First-principles data

Task: estimate the r2SCAN+rVV10 result for the (110) Rh₄CoAl₅ surface (space group P4/mmm) (8.3 Å thick film).
Answer: work function φ 4.9 eV

Q: What does DFT-r2SCAN give for the (101̄0) FeCo₃ surface (space group P3̄m1) (4.2 Å thick film)?
A: The work function φ is 4.9 eV.

Q: What does BEEF-vdW give for the (110) CeAl surface (space group Cmcm) (8.6 Å thick film)?
A: The work function φ is 3.2 eV.

Q: What does DFT-r2SCAN give for the (100) surface of Hf2Nb3C2N3 (space group C2/m) (18.4 Å film)?
A: The work function φ is 4.6 eV.

Task: estimate the DFT-HSE06 result for the (100) HfPdCuSi₂ surface (space group I4̄m2) (5.6 Å thick film).
Answer: work function φ 4.6 eV

Q: What does BEEF-vdW give for the (10-10) surface of Nb2CrFe3 (space group P63/mmc) (12.5 Å film) (remark: doubtful)?
A: The work function φ is 4.4 eV.

Q: What does DFT-r2SCAN give for the (112̄0) CoNi₄Cu₃ surface (space group P3m1) (4.9 Å thick film)?
A: The work function φ is 4.4 eV.

Task: estimate the DFT-PBEsol result for a thin (110)-oriented layer of YPtPdIn (t ≈ 12 Å, outermost In atoms replaced with Al).
Answer: work function φ 3.5 eV

Task: estimate the DFT-PBEsol result for the (100) LaRuFeP₂ surface (space group I4̄m2) (9.8 Å thick film).
Answer: work function φ 4.3 eV

Task: estimate the v2-sregTM result for the (110) CsCl-type VTc surface (6.3 Å thick film).
Answer: work function φ 4.9 eV

Q: What does HISS give for a thin (010)-oriented layer of Pt₅In (≈8-Å-thick layer, film plane {110} in the underlying cubic frame, outermost Pt exchanged for Au)?
A: The work function φ is 5.0 eV.

Q: What does r2SCAN+D3(BJ) give for the (101̄0) Mg₃CuAl₃Ge₂ surface (space group P6̄2m) (17.4 Å thick film)?
A: The work function φ is 3.9 eV.

Task: estimate the rVV10 result for a 2D sheet of HfZrS₂Te₂ (space group P2/m) (2-layer stack).
Answer: work function φ 5.2 eV

Q: What does DFT-PBEsol give for the (100) alpha-Sr₂VO₄ surface (5.7 Å thick film) (remark: doubtful)?
A: The work function φ is 2.2 eV.

Task: estimate the DFT-r2SCAN result for the (010) Sc₆SbSe₅ surface (space group C2/m) (5.8 Å thick film).
Answer: work function φ 2.9 eV

Q: What does AM05 give for the (100) surface of MnNbO4 (space group I-4m2) (5.8 Å film)?
A: The work function φ is 5.6 eV.